RPBE//rev-vdW-DF2 run on reaction cyclo[CH2CH2CH2CH2CHCH]* → cyclo[CH2CH2CH2CHCHCH]* + H* on Si-terminated hexagonal MoSi2(10-11) (remark: not checked against measurements) finished: reaction energy at infinite separation of the adsorbed species = 0.75 eV
ωB97M-V//r²SCAN+rVV10 run on 5-coordinated surface site of ScF3 (100), ligand transfer F* + Si(CH3)3(NMe2) → NMe2* + SiF(CH3)3, which hands NMe2 to a top Sc atom (originally bonded to 5 F), 1.62 nm² cell (remark: not checked against measurements; the product has a lower form) finished: ΔE (separated reactants → separated products) = 0.87 eV, energy change on desorption of the gaseous product = 1.31 eV
rev-vdW-DF2//r²SCAN+rVV10 run on otherwise hydrogen-covered silicon (001)-(2×1) surface with SB steps in the rebonded configuration, reaction Br* + H* → HBr(g) (recombinative desorption) at two neighbouring rebonded atoms at a step's foot (Si-Br and Ge-H), 4.73 nm² cell (remark: not checked against measurements) finished: reaction energy ΔEr to the isolated products = 2.79 eV
r²SCAN+rVV10//rev-vdW-DF2 run on reaction Ir(hfac)(CO)2* + O* → Ir(hfac)(CO)* + CO2* on Ir(100), hfac: hexafluoroacetylacetonate (remark: this method puts whole depositions too far uphill; a bond is so stretched that an adsorbate may be little more than its pieces) finished: reaction energy at infinite separation of the adsorbed species = -0.15 eV
RPBE//rev-vdW-DF2 run on surface reaction CCCHC(C)O* → CHCC* + CCO* on η2 CuAl(001) (Al/Cu termination, b < c < a setting) (remark: not checked against measurements; the surface itself rearranges) finished: reaction energy at infinite separation of the adsorbed species = 0.56 eV
rev-vdW-DF2 on r²SCAN+rVV10 geometries run on Na2Si2O5 glass, reaction Na-O + H2 → Na-H + H-O of one molecule with one Na-O bond, at one 2.41 Å bond picked for a low transition state, with the attacked Na bonded to 4 O, and the leaving O to 1 Si and 4 Na at angles of 76°, 89°, 112° and 137° to the bond (remark: the same calculation in r2SCAN+rVV10 missed its lab check on reaction energies; a learned potential made the glass; other bonds change too; the search is unsure in glasses with a metal) finished: net reaction energy E_rxn (reference: molecule in vacuum and empty glass matrix, negative values favorable) = 1.40 eV
rev-vdW-DF2 run on the reaction CHCN* → CH* + CN* on Co/Si-terminated CoSi2(110) (remark: not checked against measurements) finished: reaction energy at infinite separation of the adsorbed species = 0.31 eV
r²SCAN+rVV10//rev-vdW-DF2 run on Al(N(CH3)2)2(ad) → Al(N(CH3)2)(ad) + N(CH3)2(ad) on RuAl(110) (Al/Ru-terminated) (remark: this method puts whole depositions too far uphill; the slab's lower magnetic state isn't used) finished: reaction energy at infinite separation of the adsorbed species = 0.25 eV
rev-vdW-DF2 run on SiH3Cl* → SiH2Cl* + H* on Ni/Si-terminated NiSi(111) with 1.3 iPr-amd per nm², 1.54 nm² cell, iPr-amd: N,N'-diisopropylacetamidinate (remark: not checked against measurements; an adsorbed state may be short-lived) finished: reaction energy at infinite separation of the adsorbed species = -1.02 eV
rev-vdW-DF2//r²SCAN+rVV10 run on W(110) with 3.5 F per nm² on its terrace, etch step *WF5 + *F → WF6(g) (the W is an adatom, and takes F from the terrace), 1.13 nm² cell (remark: not checked against measurements) finished: E_rxn to the isolated products = 3.10 eV, ΔE_reaction (product adsorbed, most stable form found) = 1.37 eV, product desorption energy from the most stable adsorption geometry found = 1.74 eV
rev-vdW-DF2 run on the reaction Hf(NH2)Br4* → Hf(NH)Br4* + H* on Hf/N-terminated HfN(100) (remark: this method puts whole depositions too far uphill) finished: reaction energy at infinite separation of the adsorbed species = -0.20 eV
optB88-vdW//rev-vdW-DF2 run on elementary step AlH(dmap)* → AlH* + dmap* over the Ni(111) slab, dmap: 1-dimethylamino-2-propoxide (remark: this method puts whole depositions too far uphill) finished: reaction energy at infinite separation of the adsorbed species = -0.27 eV
r²SCAN+rVV10 run on a-Si3N4 with 4.3 NH2/nm² and 4.3 NH/nm², etch step (*N)Si(OH)3 + H2O(g) → *NH + Si(OH)4(g) (H2O breaking the last Si-N back bond, with a neighbouring group of the surface as the proton's relay; once the site has reacted with 2 H2O), at the Si that starts bonded to O at 1.63, O at 1.64, O at 1.64 and N at 1.71 Å, whose 1.71 Å bond breaks, 1.16 nm² cell (remark: not checked against measurements; its edge-sharing tetrahedra may be unusually reactive; one patch of a glass that a learned potential made; one site of one small amorphous model; the surface is metastable, as it has a lower form) finished: ΔE_rxn with reactants and products at infinite separation = 0.73 eV, reaction energy before product desorption (relative to isolated reactants) = -0.45 eV
optB88-vdW//rev-vdW-DF2 run on surface reaction SiH3N(CH3)2* → N(CH3)2* + SiH3* on the Si termination of HfSi(210) indexed with b < c < a (remark: not checked against measurements) finished: reaction energy at infinite separation of the adsorbed species = 0.16 eV
rev-vdW-DF2//r²SCAN+rVV10 run on hydroxylated β-Ga2O3(010), with 5.8 terminal OH and 5.8 bridging OH per nm², reaction O-H* + O-Ga(NMe2)2* → (O)2Ga(NMe2)* + HNMe2 (later ligand exchange; following O-H* + Ga(NMe2)3 → O-Ga(NMe2)2* + HNMe2; the grafted Ga is bonded to one O and one OH of the surface), 1.37 nm² cell (remark: not checked against measurements; other bonds change too) finished: reaction energy ΔEr to the isolated products = 0.80 eV, E_rxn, adsorbed final state, no desorption = 0.10 eV, ΔE_des of the gaseous product = 0.71 eV
rev-vdW-DF2 run on dissociation of adsorbed cyclo[CCHCHCHCHCH] into cyclo[CCCHCHCHCH]* and H* on Pt(111) (remark: not checked against measurements) finished: reaction energy at infinite separation of the adsorbed species = 0.05 eV
RPBE//rev-vdW-DF2 run on B–Cl bond cleavage in adsorbed BCl on Rh(100), leaving B* and Cl* (remark: not checked against measurements) finished: reaction energy at infinite separation of the adsorbed species = -0.37 eV
rev-vdW-DF2 run on reaction Ru(C6H6)(chd)* → Ru(cyclo[CH2CHCHCHCHCH])(C6H6)* + H* on Ru(10-11), chd: 1,3-cyclohexadiene (remark: this method puts whole depositions too far uphill; an adsorbate's ring lies on the surface, and has nearly left its metal) finished: reaction energy at infinite separation of the adsorbed species = -3.57 eV
rev-vdW-DF2 run on the reaction Al(C2H5)2* + NiCl2* → Al(C2H5)2Cl* + NiCl* on Al-terminated Ni2Al3(10-11) (remark: this method puts whole depositions too far uphill) finished: reaction energy at infinite separation of the adsorbed species = -0.09 eV
PBE0-D3(BJ) on r²SCAN+rVV10 geometries run on Ta3N5 glass, reaction Ta-N + HBr → Ta-Br + H-N of one molecule with one Ta-N bond, at one 2 Å bond picked for a low transition state, with the attacked Ta bonded to 5 N, and the leaving N to 3 Ta at angles of 113° and 137° to the bond (remark: the same calculation in r2SCAN+rVV10 missed its lab check on reaction energies; a learned potential made the glass; other bonds change too; the search is unsure in glasses with a metal; the molecule splits at another bond first; the attacked bond doesn't fully break) finished: net reaction energy E_rxn (reference: molecule in vacuum and empty glass matrix, negative values favorable) = -0.14 eV
HSE06-D3(BJ)//r²SCAN+rVV10 run on Si(100)-(2×1):F with one F per dimer atom, etch step F2(g) → F (on a further Si) + F (on the site's neighbour Si and the site's own Si), with the surface's Si-Si (the named bond) parted (the first reaction of F2 near the Si-Si back bond of (*Si)2(*SiF)SiF; biaxially strained by -2%), 1.14 nm² cell (remark: not checked against measurements) finished: reaction energy from separated reactants to product = -5.42 eV
RPBE//r²SCAN+rVV10 run on low-cristobalite SiO2(101) with 4.9 single silanol groups per square nanometre, reaction O-H* + Ni(iPr-amd)2 → O-Ni(iPr-amd)* + HiPr-amd (first ligand exchange; iPr-amd = N,N'-diisopropylacetamidinato), 1.63 nm² cell (remark: not checked against measurements; the path was followed in a higher electronic state) finished: energy of the adsorbed products relative to the separated reactants, before desorption = 0.73 eV, ΔE_des of the gaseous product = -0.71 eV
RPBE//rev-vdW-DF2 run on the reaction Ni(EtCp)2* → Ni(EtCp)* + (EtCp)* on Al-terminated NiAl(100) (remark: this method puts whole depositions too far uphill) finished: reaction energy at infinite separation of the adsorbed species = -3.25 eV
RPBE//r²SCAN+rVV10 run on H/Ge(110) at a coverage of one H on every top-layer Ge atom, etch step (*Ge)(*GeH)GeBr2 → the surface without it + GeBr2(g) (GeBr2 leaving; once the site has reacted with 1 HBr), 1.36 nm² cell (remark: not checked against measurements) finished: E(adsorbed products) − E(reactants), before desorption = -0.77 eV
r²SCAN+rVV10 run on otherwise H-covered 3C-SiC(001)-2×1, reaction SiCl2(g) → SiCl2* (addition to dangling bonds; the Si atom bridges the two sites) at the two atoms of one dimer (bare Si and bare Si), 1.52 nm² cell (remark: not checked against measurements) finished: reaction energy relative to the separated reactants = -2.85 eV
PBE0-D3(BJ) on r²SCAN+rVV10 geometries run on amorphous carbon-doped silicon oxide (SiCOH) with a methyl/Si molar ratio of one third (represented by Si30C10O55H30), reaction Si-O + HBr → Si-Br + H-O of one molecule with one Si-O bond, at one 1.62 Å bond picked for a low transition state, with the attacked Si bonded to 4 O, and the leaving O to 2 Si at an angle of 122° to the bond (remark: the same calculation in r2SCAN+rVV10 missed its lab check on reaction energies; the glass is a bond-switching model; the attacked bond doesn't fully break) finished: net reaction energy E_rxn (reference: molecule in vacuum and empty glass matrix, negative values favorable) = 0.24 eV
RPBE//r²SCAN+rVV10 run on hydroxylated MgO(111), with 13.1 bridging OH per nm², reaction O-H* + Si2Cl6 → O-Si(SiCl3)Cl2* + HCl (first ligand exchange; SiCl3 = trichlorosilyl), 0.91 nm² cell (remark: not checked against measurements) finished: reaction energy with reactants and products at infinite separation = 0.04 eV, reaction energy ΔEr before product desorption, referenced to the separated reactants = 0.14 eV, energy required to desorb the gaseous product = -0.09 eV
RPBE//rev-vdW-DF2 run on the reaction SiH3Cl* → SiH2Cl* + H* on Ni-terminated δ-Ni2Si(100) (axes b < a < c) precovered with 2.9 PF3 per nm², 1.05 nm² cell (remark: not checked against measurements; an adsorbed state may be short-lived; it may split as it lands; the layer rearranges into a higher form than its reference, and a lower one may exist) finished: reaction energy at infinite separation of the adsorbed species = -0.14 eV
rev-vdW-DF2 run on formation of 2 H* from surface-bound H2 on the (110) facet of Mo with an adlayer of 2.3 acetylacetonate ligands per nm², 1.75 nm² cell, acac: acetylacetonate (remark: not checked against measurements; the layer has a lower arrangement that the search missed) finished: reaction energy at infinite separation of the adsorbed species = -0.93 eV
HSE06-D3(BJ)//r²SCAN+rVV10 run on 5-coordinated surface site of GaF3 (01-12), ligand transfer F* + BCl3 → Cl* + BFCl2, which hands Cl to a top Ga atom (originally bonded to 5 F; already with 1 Cl in place of as many F), 2.01 nm² cell (remark: not checked against measurements; other bonds change too; the ligand ends on another atom) finished: ΔE (separated reactants → separated products) = -1.07 eV, energy change on desorption of the gaseous product = -0.03 eV
RPBE//rev-vdW-DF2 run on reaction Ti(C6H6)* → Ti(cyclo[CCHCHCHCHCH])* + H* on Si/Ti-terminated Ti5Si3(0001) (remark: this method puts whole depositions too far uphill; the program warned about an electronic state) finished: reaction energy at infinite separation of the adsorbed species = -0.41 eV
rev-vdW-DF2 run on reaction AlH(CH3)2* → AlH(CH3)* + CH3* on the Al/Co termination of CoAl(110) precovered by CH3 at 6.6 per nm², 0.91 nm² cell (remark: this method puts whole depositions too far uphill; the layer rearranges into a higher form than its reference, and a lower one may exist) finished: reaction energy at infinite separation of the adsorbed species = 0.17 eV